- amorphous MoO$_3$ with 4.1 OH/nm² (model of the native oxide on Mo), full inhibitor layer of pyridine (bound by pyridine → C5H4N* + H*), 1.46 nm² slab cell, inhibitor loading 2.0 molecules/nm²: r²SCAN+rVV10 (remark: this method missed its lab check on layers' densities and losses; its electronic state is in doubt; not fully relaxed; one more molecule would fit; one patch of a glass that a learned potential made; sensitive to the site; some protons have moved; this layer may not form) mean reaction energy per molecule -1.36 eV, reaction energy of putting back the most weakly held molecule -1.01 eV
- rutile SnO2 (P42/mnm), Rh on Sn's site: DD-RSH-CAM (remark: the carriers may be the host's own; a charge may not be stable; a further charge may be stable) highest stable charge 2 e
- free-standing wurtzite (P6_3mc) GaN(10$\bar{1}$0) slab with 6 cation layers, 2×1 supercell, 5 H$_2$O adsorbed on each surface per 33 Å² cell: PBEsol on r²SCAN+rVV10 geometries (remark: not checked against measurements; some molecules are loosely bound and turn easily; sensitive to the arrangement of H) magnitude of the difference between its faces' vacuum levels 0.02 eV
- B at the Σ7 (0001) twist grain boundary in hcp Ru, interstitial, 2.26 solute atoms per nm²: r²SCAN + Landauer transport (remark: this method missed its lab check on pure metals' clean boundaries; the solute changed the boundary's structure; may not be converged) specific resistance added to the clean boundary's -0.044 fΩ m², specific resistance 0.583 fΩ m², mean electron reflection probability 49.6 %, Landauer conductance per area 0.8504 ×10¹⁵ S/m²
- the gas-phase reaction MoHI2 → MoI + HI: CCSD(T)//PBE0-D3(BJ) (remark: not checked against measurements) reaction enthalpy at 298 K 192.5 kJ/mol
- InGaZnO$_4$ (indium gallium zinc oxide) (P2/m), complex formed by W replacing In and a Zn-on-Ga antisite, Ga and Zn ordered in rows, charge +2, on the In site with 6 O at 2.15 to 2.21 Å, atom: Zn with 5 O at 1.96 to 2.18 Å, part of the defect: HSE06 ΔSCF on r²SCAN geometries (remark: such values missed their lab check, which had only other elements) core-level Zn 2p binding-energy shift (relative to the perfect crystal) 0.32 eV
- O-site vacancy near the SiO$_2$ (nitrided)/SiC (4H, polar faces) interface, defect 4.6 Å deep in amorphous SiO$_2$ from interface no. 1, nitridated SiO$_2$ on the Si face of (0001) 4H-SiC, at a site bound to 2 Si: DFT-HSE06 (remark: one site in one model; a metastable level; this method missed its lab check) vertical level above valence band of 4H-SiC (charge +2 to +1) 2.76 eV, relaxation energy after the vertical transition (charge +2 to +1) 2.27 eV, mass-weighted displacement ΔQ between the charge states (+2/+1) 6.2 amu^½ Å
- hydroxylated α-Al2O3(0001), with 15.3 bridging OH per nm², surface Al atom (bonded to 5 O; 1.4 Å below the adsorbate-free surface's top heavy atom) beside the adsorbed product of the step O-MoCl4* + H2O → O-MoCl3(OH)* + HCl (earlier: MoCl5 binds at O-H and loses Cl as HCl), coverage 0.73 per nm²: HSE06 ΔSCF on r²SCAN+rVV10 geometries (remark: its lab check passed, but had no case like this; its calibration, in a metal, may not carry over; the product may have lower forms) core-level Al 2p3/2 binding energy (from the vacuum level of the adsorbate-free surface, calibrated to one measured line) 77.81 eV
- reaction Al(Me-amd)* → Al* + Me-amd* on Al/Sc-terminated Al3Sc(111), Me-amd: N,N'-dimethylacetamidinate: optB88-vdW//rev-vdW-DF2 (remark: this method puts whole depositions too far uphill) reaction energy (each species adsorbed separately) -0.12 eV
- elementary reaction SiH$_4$* → SiH$_3$* + H* on the Si-terminated (111) surface of C54-phase TiSi$_2$ at a preadsorbed Cl coverage of 10.3 nm⁻², surface cell area 1.36 nm²: r²SCAN+rVV10//rev-vdW-DF2 (remark: the same calculation in rev-vdW-DF2 missed its lab check on clean surfaces' barriers; the surface itself rearranges; the layer rearranges into a lower form than its reference; an adsorbed state may be short-lived; the layer has a lower arrangement that the search missed; counts from the reactant's rearranged layer; the top may be too high, as its layer is in a higher form than the reactant's; may include a further rebuilding of the surface) reverse activation barrier from the separately adsorbed products 0.83 eV
- Ge in place of one Si atom 2.7 Å below the Si-terminated hexagonal MoSi2(10-11) surface: rev-vdW-DF2 (remark: this method missed its lab check on pure metals) substitution energy (Ge taken from solid Ge, Si returned to solid Si) 0.61 eV, segregation energy (from the like site 4.5 Å deep, negative if this site is favored) -0.03 eV
- a-In–Ga–Zn–O with cation ratio In:Ga:Zn = 2:3:1, O atom (of a hydroxyl; neighbours Ga at 2.02 Å (which has 5 O), Ga at 2.06 Å (5 O), Zn at 2.06 Å (5 O); H at 0.985 Å; 0.98 Å from the defect) at interstitial H (charge +1; as a hydroxyl; nearest metals Ga at 2.6 Å, Zn at 2.6 Å, Ga at 2.6 Å, Ga at 2.9 Å and Ga at 3.3 Å): DFT-r2SCAN (remark: not checked against measurements; a learned potential made the glass; without the cell's charged background, about 0.2 eV higher per unit of positive charge; with the core hole its sign may differ) initial-state O 1s binding-energy shift (relative to its element's mean in the defect-free film) 0.90 eV, initial-state O 1s binding-energy shift (relative to the same atom without the defect) 1.32 eV